r2SCAN predicts that AgGaGe<sub>2</sub>O<sub>6</sub> [C2/c, #15] has a stiffness coefficient c<sub>46</sub> of 5.6 GPa. r2SCAN predicts that Y4PtSe3 [Cmmm] has a Re ε<sub>r</sub> at 633 nm wavelength of 3.6 and an imaginary relative permittivity (2nk) at 633 nm of 4.1. r2SCAN predicts that La<sub>2</sub>NbO<sub>5</sub> [I4/m, #87] has a stiffness coefficient c<sub>16</sub> of -20.9 GPa. r2SCAN gives Ca<sub>2</sub>CuAuN [P2<sub>1</sub>/m, #11] an imaginary part of the interband dielectric function at 3 eV of 8.6 and an imaginary part of the interband dielectric function at 5 eV of 5.1. r2SCAN gives LaPd2Ga [Pnma] (remark: metallic, and in good metals electrons carry most of the heat) a B/G of 3.31, a compressional wave velocity of 3.99 km/s, a S-wave velocity V<sub>S</sub> of 1.85 km/s, a mean sound velocity v<sub>m</sub> of 2.09 km/s, a θ<sub>D</sub> of 229 K and a minimum lattice contribution to the thermal conductivity of 0.58 W/(m K). r2SCAN predicts that Y<sub>2</sub>AgIn [Fm-3m, #225] has a ratio of absorption cross-section to particle volume for a small sphere suspended in water at wavelengths of 400 to 700 nm of 18 μm²/μm³ and a ratio of absorption cross-section to particle volume for a small sphere suspended in water at wavelengths of 700 to 1350 nm of 6.2 μm²/μm³. r2SCAN gives YRhPt4 [Cmmm] a cell volume per atom of 18 Å³/atom. r2SCAN gives Rh2Pt8Zn [C2/m] an average Bader volume of Rh of 13.5 Å3, an average Bader volume of Pt of 15.8 Å3 and an average Bader volume of Zn of 9.6 Å3. r2SCAN gives BaCa<sub>6</sub>O(PO<sub>4</sub>)<sub>4</sub> [R-3m, #166] a pressure coefficient of the band gap dE_g/dP of 43.5 meV/GPa, a computed derivative of the band gap with respect to ln V of -4.31 eV, a computed volume deformation potential of the minimum direct band gap of -4.29 eV and a B of 99.1 GPa. r2SCAN predicts that LiVO<sub>2</sub>F<sub>2</sub> [P2<sub>1</sub>/c, #14] has an average Bader volume of Li of 3.1 Å3, an average Bader volume of V of 6.4 Å3, an average Bader volume of O of 12.9 Å3 and an average Bader volume of F of 13.3 Å3. r2SCAN gives Sc<sub>3</sub>Ni<sub>4</sub>Zn [R-3m, #166] a R at λ = 450 nm of 39 %, a R at λ = 550 nm of 41 %, a R at λ = 633 nm of 48 % and a R at λ = 650 nm of 49 %. r2SCAN gives YMgPd2Ga2 [P-3m1] a minimum palladium–gallium bond distance d<sub>min</sub> of 2.52 Å, a minimum magnesium–palladium bond distance d<sub>min</sub> of 2.85 Å and a minimum yttrium–gallium bond distance d<sub>min</sub> of 3.15 Å. r2SCAN+U predicts that K<sub>3</sub>FeAs<sub>2</sub>O<sub>6</sub> [P-3m1, #164] has a valence-band separation E<sub>v1</sub> − E<sub>v2</sub> within the VBM spin channel of 0.42 eV. r2SCAN predicts that AuNbS<sub>2</sub> [P6<sub>3</sub>/mmc, #194] has a Re ε<sub>r</sub> at 633 nm wavelength of 10 and an imaginary relative permittivity (2nk) at 633 nm of 12. r2SCAN predicts that LaNiCu [Pmma] has a D(E<sub>F</sub>) of 0.68 per eV per atom. r2SCAN+rVV10 predicts that C4H5ErN2O7S [P21/c] (remark: 4f levels left out) has an E_above_hull of 89 meV per atom and a ρ of 3.27 g/cm³.